First-principles data

Calculations on the reaction N2H4* → NH2NH* + H* on Mo(110) precovered with 2.3 (EtCp) per nm² (1.75 nm² cell) with harmonic transition-state theory on optB88-vdW//rev-vdW-DF2 (remark: the same calculation in rev-vdW-DF2 missed its lab check on clean surfaces' barriers) yield a log₁₀ of the forward rate constant kf (s⁻¹) at 200 °C of 8.9, a log₁₀ of the forward rate constant kf (s⁻¹) at 300 °C of 9.6, a log₁₀ of the forward rate constant kf (s⁻¹) at 400 °C of 10.1 and a log10 of the reverse reaction rate per site in s⁻¹ at unit coverages and 300 °C of -2.3.